We ran r2SCAN+rVV10 on the etch step (*Si)2SiF2 + HCl(g) → (*Si)SiClF2 + *SiH (HCl breaking the Si-Si back bond; once the site has reacted with 1 F2) on fluorine-passivated Si(100)-2×1 surface with one fluorine atom on each dimer atom (simulation cell of 1.18 nm²) and found that its zero-point correction to the activation barrier (from the adsorbed state) is -0.10 eV, its zero-point correction to the transition-state energy (relative to the separated reactants) is -0.07 eV, its zero-point correction to the adsorption energy before reaction is 0.04 eV and its zero-point correction to the reaction energy (from the separated reactants to the product) is 0.07 eV.

We ran r2SCAN+rVV10 on the etch step (*O)2SiF2 + MeOH(g) → (*O)SiF2(OCH3) + *OH (MeOH breaking the Si-O back bond; once the site has reacted with 1 HF) on a-SiO2 (4.1 OH/nm²) (attack on the 1.61 Å bond of the Si with pre-reaction bonds to F (1.57, 1.58 Å) and O (1.59, 1.61 Å), in a cell of 1.45 nm²) (remark: one patch of a glass that a learned potential made; one site of one small amorphous model; the surface is metastable, as it has a lower form) and found that its zero-point correction to the activation barrier (from the adsorbed state) is -0.11 eV, its zero-point correction to the transition-state energy (relative to the separated reactants) is -0.05 eV, its zero-point correction to the adsorption energy before reaction is 0.06 eV and its zero-point correction to the reaction energy (from the separated reactants to the product) is 0.05 eV.